r2SCAN+rVV10 predicts that cesium lithium gadolinium sulfide (CsLiGd2S4) in Cmcm has a calculated VBM–CBM gap of 2.23 eV.

HSE06 predicts that gold indium antimonide (Au2InSb) in P-6m2 has a calculated VBM–CBM gap of 0.00 eV.